Simulation summary

Ta3Ti3WIr5 (Cmmm), 2 + 2 superlattice by HSE06 => mean density of states in a window of roughly ±0.4 eV centred on EF 0.459 states/eV per atom
La4Au3Ga (Pmm2, no. 25) by HSE06 => mean density of states in a window of roughly ±0.4 eV centred on EF 0.747 states/eV per atom
Fe2CoNi4W (P4/mmm, no. 123), 1 + 1 superlattice by TPSS => mean density of states in a window of roughly ±0.4 eV centred on EF 0.846 states/eV per atom, spin polarization near EF -46.82 %, largest single-site spin moment (m_max) 2.665 Bohr magnetons
niobium(IV) selenide (NbSe2) (P63mc, no. 186) by r²SCAN+D3(BJ) => mean density of states in a window of roughly ±0.4 eV centred on EF 0.524 states/eV per atom
PtCu3 (R-3m, no. 166) by OFR2 => mean density of states in a window of roughly ±0.4 eV centred on EF 0.346 states/eV per atom
Hf2Nb2C2SeS (P3m1, no. 156), 2 + 2 superlattice by WC => mean density of states in a window of roughly ±0.4 eV centred on EF 0.356 states/eV per atom
HfTiSe3 (P21/m, no. 11) by PBEsol => mean density of states in a window of roughly ±0.4 eV centred on EF 0.598 states/eV per atom
Rh2AlIn (Fm-3m), 1 + 1 superlattice by PBEsol => mean density of states in a window of roughly ±0.4 eV centred on EF 0.457 states/eV per atom
Nb4P2BN (P-6m2, no. 187), 2 + 2 superlattice by PBEsol => mean density of states in a window of roughly ±0.4 eV centred on EF 0.391 states/eV per atom
Ti5V (P-62m) by TM => mean density of states in a window of roughly ±0.4 eV centred on EF 1.440 states/eV per atom
MgZrCo4 (F-43m) by PBEsol => mean density of states in a window of roughly ±0.4 eV centred on EF 1.224 states/eV per atom, spin polarization near EF -42.15 %, largest single-site spin moment (m_max) 0.844 Bohr magnetons, MCA energy (positive for easy-axis anisotropy) 0.000 meV per atom, Ku 0.000 MJ/m³, orbital magnetic moment of the most magnetic element 0.061 Bohr magnetons
HfZrNi2Ge4 (P4mm, no. 99) by HSE06 => mean density of states in a window of roughly ±0.4 eV centred on EF 0.422 states/eV per atom
MnNbCo4 (F-43m, no. 216), 1 + 1 superlattice by AM05 => mean density of states in a window of roughly ±0.4 eV centred on EF 1.219 states/eV per atom, spin polarization near EF -48.23 %, largest single-site spin moment (m_max) 3.301 Bohr magnetons
VAgAu (C2/m), 2 + 2 superlattice by r2SCAN => mean density of states in a window of roughly ±0.4 eV centred on EF 0.567 states/eV per atom
In2S (Cmcm) by HSE06 => mean density of states in a window of roughly ±0.4 eV centred on EF 0.182 states/eV per atom
Co3Ni3Pt2 (Pmmn, no. 59), 2 + 2 superlattice by LDA => mean density of states in a window of roughly ±0.4 eV centred on EF 1.265 states/eV per atom, spin polarization near EF -37.57 %, largest single-site spin moment (m_max) 1.668 Bohr magnetons, MCA energy (positive for easy-axis anisotropy) 0.313 meV per atom, Ku 4.432 MJ/m³, orbital magnetic moment of the most magnetic element 0.063 Bohr magnetons